Compound  Space group  Case  lab value  Theory  Remark  Result
Ca2PI  P3m1  -  -  PBE0  -  computed smallest direct gap 3.933 eV
Cr3Ir  Pm-3n  -  band gap 0 eV (a metal, no gap)  GAM  -  computed band gap 0.00 eV
Ba2GaO3Br  P4/nmm  under 9 GPa  -  r2SCAN+rVV10  -  computed smallest direct gap 2.979 eV
Mo2W2S5Te3  P3m1  -  -  r²SCAN  doubtful: it includes the strain energy of another functional's geometry  formation energy -0.61 eV per atom
Th4N2As2SO  C222  -  -  LAK  -  formation energy -2.01 eV per atom
Ga2SnTe  I-42d  [100] axis strained uniaxially by +1.5%  -  vdW-DF2  -  energy relative to the unstrained cell 0.682 meV/atom; uniaxial stress, positive in tension 0.441 GPa
MgCdHg2Te4  R3m  -  -  GGA-PBEsol  -  lowest optical phonon at the zone centre (negative if imaginary) 17.87 cm⁻¹
NaLiV2S4  P-3m1  -  -  TM  doubtful  mean electron effective mass 0.94 electron masses
V4Cr  R-3m  -3% uniaxial strain along [0001], other dimensions held  -  SCAN  -  density of states within about 0.2 eV of the Fermi level 1.394 states/eV per atom
SrAsP  Pna21  -  -  GGA-PBEsol  -  volume 28.4 Å³ per atom
AuSn2Bi  P4/mmm  -  -  BLYP  -  volume 28.6 Å³ per atom
Cs4TlSb3  Pmm2  -  -  r²SCAN  -  density 4.654 g/cm³; mean distance to the nearest neighbour 3.452 Å; lattice constant a 4.688 Å; lattice constant b 6.007 Å; lattice constant c 13.95 Å; mean distance from the Sb site to its 2 nearest neighbours 2.935 Å
HfZrZnCuSn4  Pmm2  -  -  DFT-LDA  doubtful: it includes the strain energy of another functional's geometry  formation energy -0.30 eV per atom
MoO3-II  P21/m  -  -  DFT-LDA  doubtful  mean electron effective mass 1.05 electron masses
La2Zn3Hg5  C2  -  -  r²SCAN  -  mean distance from the Hg site to its first shell of neighbours 2.796 Å
Pd3Sb2S8  P-3m1  -  -  r2SCAN+D3(BJ)  -  density 4.186 g/cm³; mean distance to the nearest neighbour 2.320 Å; lattice constant a 6.913 Å; lattice constant c 7.853 Å; mean distance from the Sb site to its 4 nearest neighbours 2.380 Å